DFT results

hydroxylated ($\bar{1}$11) surface of monoclinic HfO$_2$ with 2.3 terminal and 2.3 bridging OH groups per nm², C atom (bonded to H, 2 C and Co; one of 5 alike) of intact adsorbed CoCp(CO)2, coverage 0.76 per nm² | HSE06 ΔSCF on r2SCAN+rVV10 geometries (remark: its lab check passed, but had no case like this; a bond of the surface opens; less sure, as electrons probably drifted into a level that the hole pulls down) | C 1s XPS binding energy referred to the vacuum level of the surface before adsorption and calibrated to a single measured peak: 289.82 eV
bixbyite In2O3 (Ia-3), C on O's site next to interstitial H, charge -1, atom: In with 1 C at 2.15 Å and 5 O at 2.20 to 2.28 Å, 2.2 Å from the defect | PBEsol ΔSCF on r2SCAN geometries (remark: such values missed their lab check, which had only other elements) | In 3d core-level shift relative to the same site in the perfect crystal: -0.68 eV | In 3d core-level shift with respect to the site-averaged pristine bulk value: -0.67 eV
adsorbed CH$_2$C(C)C(C)CO on Ru(0001) | r2SCAN+rVV10//rev-vdW-DF2 (remark: the same calculation in rev-vdW-DF2 missed its lab check) | energy of formation from CH$_4$(g), H$_2$O(g) and H$_2$(g): 7.75 eV
β-Si$_3$N$_4$(0001) surface with 6.0 NH$_2$/nm² and 6.0 NH/nm², reaction N-Hf(NH2)(NMe2)2* + NH3 → N-Hf(NH2)2(NMe2)* + HNMe2 (co-reactant's ligand exchange; following N-H* + Hf(NMe2)4 → N-Hf(NMe2)3* + HNMe2 and then N-Hf(NMe2)3* + NH3 → N-Hf(NH2)(NMe2)2* + HNMe2; the grafted Hf is bonded to one NH and one NH2 of the surface), 1.50 nm² cell | transition-state theory on HSE06-D3(BJ)//r2SCAN+rVV10 (remark: r2SCAN+rVV10 missed its lab check on barriers; the products lie above the transition state) | log10 of the gas-surface reaction rate in s⁻¹ per free site at a reactant gas pressure of 1 Torr and 100 °C: -0.1 | log10 of the gas-surface reaction rate in s⁻¹ per free site at a reactant gas pressure of 1 Torr and 200 °C: 0.4 | log10 of the gas-surface reaction rate in s⁻¹ per free site at a reactant gas pressure of 1 Torr and 300 °C: 0.7 | log10 of the gas-surface reaction rate in s⁻¹ per free site at a reactant gas pressure of 1 Torr and 400 °C: 1.0 | log10 k$_{ads}$→TS (k in s⁻¹) at 100 °C: 4.0 | log10 k$_{ads}$→TS (k in s⁻¹) at 200 °C: 5.9
gas-phase reaction Fe(C2H4)(CO)4 → Fe(CO)4 + C2H4 | r2SCAN-D4//PBE0-D3(BJ) (remark: this method missed its lab check; a ground state's spin is unsure) | DH_298 (bond dissociation enthalpy): 135.5 kJ/mol
a 6-atom Rh cluster on Cu(100), lowest form found, unreacted with the surface | PBEsol (remark: the same calculation in r2SCAN+rVV10 missed its lab check; a larger cell may hold a lower, longer shape) | binding energy relative to separate adsorbed clusters of 4 and 2 atoms (positive if bound): 1.72 eV
gas-phase dissociative ionization e⁻ + SbCl2(OMe) → SbCl(OMe)⁺ + Cl + 2 e⁻ | B2GP-PLYP-D3(BJ)//ωB97X-D3(BJ) (remark: not checked against measurements) | thermodynamic energy threshold E$_{thr}$ at 0 K: 11.05 eV
F⁻ formation from gaseous CFI$_3$ by electron-induced ion-pair dissociation, leaving CI$_3$⁺ | CCSD(T)//ωB97X-D3(BJ) (remark: not checked against measurements) | thermodynamic energy threshold E$_{thr}$ at 0 K: 8.27 eV
2H-molybdenum diselenide (P6$_3$/mmc, #194), N interstitial | HSE06 (remark: a lower state may be missing; this method missed its lab check) | highest stable charge q: 1 e | lowest thermodynamically stable charge state: -1 e
SiO$_2$ on Si$_{0.75}$Ge$_{0.25}$(110) with the in-plane lattice parameter of the Si$_{0.75}$Ge$_{0.25}$ fixed to that of Si, Si dangling bond (backed by three Si, a centre of the Pb family) near the interface, 0.9 Å into the Si0.75Ge0.25 from interface 1, total charge 0, reaction: Si• + H2O → Si-OH + H | RPBE (remark: one path at one site in one model; the bonds that change differ from those named; the released atom ends up bonded, not free; not checked against measurements) | reverse barrier: 0.58 eV
Pca2₁ HfO$_2$ with Sc on 3.12% and Nb on 3.12% of the cation sites, stress-free, one quasi-random Hf30ScNbO64 cell | r2SCAN+rVV10 (remark: not checked against measurements) | cell length a: 5.228 Å | cell length b: 5.013 Å | lattice constant c: 5.040 Å
acid dissociation C$_4$H$_8$NO$_4$⁺ ⇌ C$_4$H$_7$NO$_4$ + H⁺ in water, ligand, in any protonation state: iminodiacetate | ωB97M-V/SMD//B3LYP-D4 with 12 explicit outer waters plus a DLPNO-CCSD(T) correction found without them (remark: the method's mean absolute error on like measurements is 1.0 log units) | acid dissociation constant (pKa) at 25 °C: 1.2